Simulation summary

InGaS2 (R3m)
functional: PBE+D3(BJ)
formation energy: -0.62 eV/atom

TlMgGe (No. 186)
functional: PET-MAD-S 1.6 (machine-learned potential)
formation energy: 0.12 eV/atom

LuYTa2O8 (C2)
functional: PBE
formation energy: -3.23 eV/atom

VLaTe4 (No. 10)
functional: PET-OMat-S (machine-learned potential)
remark: doubtful: it includes the strain energy of another functional's geometry
formation energy: -0.63 eV/atom

SnIn2Ag2Sb (No. 115)
functional: SCAN
remark: doubtful: it includes the strain energy of another functional's geometry
formation energy: 0.01 eV/atom

Mg3ZnO4 (R-3m)
functional: PBEsol
formation energy: -2.46 eV/atom

ZrSSe (No. 156)
functional: rev-vdW-DF2
formation energy: -1.57 eV/atom

Rh2NiO4 (No. 227)
functional: PBEsol
remark: not the ground state
formation energy: -0.68 eV/atom

Tl6AgAu (No. 166)
functional: r2SCAN
remark: doubtful: it includes the strain energy of another functional's geometry
formation energy: 0.10 eV/atom

Sr2NiF6 (Cmce)
functional: PBE+U
formation energy: -3.55 eV/atom

TiSi3O8 (No. 187), P-6m2 ordering, 30% unlike pairs
functional: MACE-MPA-0+D3(BJ) (machine-learned potential)
formation energy: -2.95 eV/atom

GaInSbAs (No. 160)
functional: PBE
formation energy: -0.13 eV/atom

Al2ZnSiO6 (No. 123)
functional: PBEsol
formation energy: -1.36 eV/atom

TiZrO4 (No. 115)
functional: PBEsol
remark: doubtful: it includes the strain energy of another functional's geometry
formation energy: -3.21 eV/atom
measured: TiZrO4 (Pbcn): formation enthalpy = -2024.1 kJ/mol, or -3.4964 eV/atom (298 K)

Si3SnC2 (No. 150)
functional: PBEsol
formation energy: 0.28 eV/atom

B4N3P (No. 44)
functional: PET-OMat-S+D3(BJ) (machine-learned potential)
formation energy: -0.54 eV/atom